Computed values

Calculations on La on Zr's site in HfZrO4 [P21] (an ordered alloy, in the growth that favours it most, with chemical potentials relative to the elements of -8.08 eV for La and -9.04 eV for Zr) with r2SCAN with HSE06 band edges + a polaron self-interaction correction (remark: not checked against measurements) yield a defect formation energy at the valence band maximum (q = 0) of 2.71 eV. With r2SCAN-D4/SMD//B3LYP-D4, we obtain for the aqueous cleavage of the Si-O bond of Si(C2H5)(OH)2-OSiH3 (a cluster model of a low-k film or a silane's monolayer) by acid hydrolysis with H3O⁺ (3 further explicit waters, etchant at 1 mol/L, associative path) (remark: this method missed its lab check; probably too high, as the hydronium must stay beside the bond) a maximum Gibbs energy rise from the reactants or any minimum to a later transition state at 25 °C of 88.4 kJ mol⁻¹ and a log10 of the pseudo-first-order Eyring rate constant per bond in s⁻¹ at 25 °C and 1 mol/L etchant of -2.7. With HSE06 on r2SCAN geometries, we obtain for a Ga atom (bonded to 4 O; 3.93 Å from the defect) at an O vacancy holding one H (charge -1; as H on metal; the missing O was bonded to 3 In and 1 Ga; nearest metals Zn at 1.4 Å, In at 1.8 Å, In at 2.3 Å, Ga at 3.0 Å and Ga at 3.5 Å) in underdense amorphous InGaZnO4 of density 5.53 g/cm³ (remark: such values missed their lab check; a learned potential made the glass; metals trap two of the electrons, and in HSE06 such forms are almost never as stable as charge +1; includes a lasting rearrangement of the glass) a C_Q (e²qQ/h) of ⁷¹Ga of 19.7 MHz. Calculations on substitutional F on the O site in amorphous In-Zn-O (In:Zn = 5:1) (at an O site originally bonded to In at 2.10 Å, In at 2.11 Å, In at 2.15 Å, Fermi level at the conduction band minimum, against ½F2 and ½O2) with HSE06 (relaxed in HSE06) (remark: a learned potential made the glass; not checked against measurements; one site in one model; may include the glass's own relaxation) yield a formation energy of the defect in the +1 charge state of -1.56 eV. With rev-vdW-DF2, we obtain for the reaction C2* → 2 C* on Ir(111) (remark: not checked against measurements) an energy of reaction with all species adsorbed separately of -0.94 eV. Calculations on the reaction Co(CO)3(NO)(g) + 3 SiH3Cl(g) → CoSi2(s) + SiHCl3(g) + 3 CO(g) + 4 H2(g) + NO(g) with r2SCAN+rVV10//rev-vdW-DF2 (remark: this method missed its lab check, putting depositions too far uphill) yield a reaction energy (electronic) of 1.83 eV, a ΔrG at 200 °C, pi = 1 bar for every gas of -1.28 eV, a ΔrG at 300 °C, pi = 1 bar for every gas of -1.85 eV and a ΔrG at 400 °C, pi = 1 bar for every gas of -2.43 eV. With optB88-vdW//r2SCAN+rVV10, we obtain for the reaction [C5H13O2Si]* + Ru(dmbd)(CO)3 → [C5H13O2Si]Ru(dmbd)(CO)2* + CO (Ru(dmbd)(CO)3 = tricarbonyl(2,3-dimethylbutadiene)ruthenium) at a full inhibitor layer of trimethoxy(propyl)silane (bound by Si(nPr)(OMe)3 + H* → SiC5H13O2* + CH4O; 2.8 per nm²) on amorphous SiO2 with 4.1 OH per nm² (1.45 nm² cell) (remark: not checked against measurements; one patch of a glass that a learned potential made; the slab has a lower form) an apparent barrier (transition state vs. separated reactants) of 1.11 eV, a barrier height measured from the adsorbed state of 1.89 eV, a reaction energy to the adsorbed products, relative to the separated reactants of 1.09 eV and an E(separated products) − E(separated reactants) of 1.22 eV. With DLPNO-CCSD(T)/CBS//B3LYP-D4 plus ωB97M-V/SMD solvation with no outer waters and a literature proton hydration energy, we obtain for the aqueous equilibrium [Se(OH)3]⁺ ⇌ [SeO(OH)2] + H⁺ (remark: the same calculation in ωB97M-V/SMD missed its lab check; the method's mean absolute error on like measurements is 4.4 log units) a negative base-10 logarithm of the acid dissociation constant at 25 °C of -8.0. Calculations on the second intermediate in the aqueous cleavage of the Si-O bond of SiF3-OSi(OH)3 (a cluster model of SiO2) by two HF (3 further explicit waters, etchant at 1 mol/L, its parts already together, associative path; at this point: adduct) with B3LYP-D4/C-PCM yield a Si–O_LG distance (LG: leaving group) of 1.830 Å. Calculations on the adsorbed cyclo[CCHCHCHCH] species on (011)-oriented, silicon-terminated RhSi (isostructural with MnP, axes chosen so that b < a < c) with r2SCAN+rVV10//rev-vdW-DF2 (remark: the same calculation in rev-vdW-DF2 missed its lab check) yield an E_form using CH4 gas and H2 gas as references of 6.21 eV. With rev-vdW-DF2, we obtain for SiH3N(CH3)2 bound to the silicon-terminated (10-11) face of hexagonal-phase MoSi2 (remark: this method missed its lab check on binding energies) an adsorption Gibbs free energy ΔG_ads(T, p) at T = 200 °C and p = 10 Pa, harmonic approximation of 0.64 eV, an adsorption Gibbs free energy ΔG_ads(T, p) at T = 300 °C and p = 10 Pa, harmonic approximation of 0.90 eV and an adsorption Gibbs free energy ΔG_ads(T, p) at T = 400 °C and p = 10 Pa, harmonic approximation of 1.16 eV. With DFT-PBEsol, we obtain for the band of the Si-Cl stretch of Cl bonded to Si (one mode per cell) at the reacting site before the step SiCl2(g) + Cl* → SiCl3* (at a surface Si atom) on Cl-covered Si(110) surface (1.3 nm² cell) (remark: not checked against measurements; rough, from few k-points) an IIR per cell (in-plane, x + y) of 7.5 km/mol. With r2SCAN+rVV10, we obtain for the reaction Hf(C2H5)2* + F* + Zn(C2H5)2(g) → Hf(C2H5)3* + ZnF(C2H5)(g) at a top Hf atom (originally bonded to 6 F) on HfF4 (100) surface (1.52 nm² cell) (remark: not checked against measurements) an energy of reaction for ligand uptake of 1.71 eV. With hybrid DFT (HSE06), we obtain for the Ge(i) defect in diamond-cubic germanium (net spin 0 μB at charge +2 and 1 μB at charge +1) (remark: one charge is never the lowest (negative U)) a ΔQ (+2/+1) of 10.73 amu^½ Å and a maximum atomic displacement between charge states +2 and +1 of 0.95 Å. With optB88-vdW//rev-vdW-DF2, we obtain for Al(CH3)3 adsorbed on the Mo(111) surface (remark: the same calculation in rev-vdW-DF2 missed its lab check; some starts fell apart, so it may be short-lived) an E_ads (negative if bound) of -2.94 eV and a formation energy w.r.t. Al(s) + CH4(g) + H2(g) of -1.11 eV. Calculations on the reaction Hf* + 4 F* + CO(g) → Hf vacancy + HfF4(CO)(g) at a top Hf atom (originally bonded to 5 F and 1 O) on amorphous HfO2 with 6.7 F per nm² (1.19 nm² cell) with rev-vdW-DF2//r2SCAN+rVV10 (remark: not checked against measurements; one patch of a glass that a learned potential made; the surface is metastable, as it has a lower form) yield a ΔE_rxn per atom removed (overall reaction) of 3.12 eV.